Computed values

According to HSE06, Sr2AgAlAs2Se (R3m, No. 160) has a calculated energy gap of 0.00 eV.

According to HSE06, B$_2$Be$_3$N$_8$Si$_3$ (#7) has a calculated energy gap of 6.24 eV.

At the HSE06 level, O$_3$SZn$_4$ (#121) shows a calculated energy gap of 2.35 eV.

According to r2SCAN, Nb$_3$O$_{14}$RhTl$_4$ (#166) has a calculated energy gap of 0.13 eV.

At the HSE06 level, In$_3$LaO$_9$Y$_2$ (#62) shows a calculated energy gap of 4.28 eV.

At the HSE06 level, F$_{10}$RbY$_3$ (#225) shows a calculated energy gap of 9.30 eV.

At the r2SCAN level, InLaO$_{12}$Sb$_2$Ti$_2$ (#13) shows a calculated energy gap of 3.56 eV.

According to HSE06, MgCdGe2As4 (I-4) has a calculated energy gap of 1.12 eV.